Computed values

* Pb2CdSe2Te [P-3m1]: HSE calculated Eg^dir 1.287 eV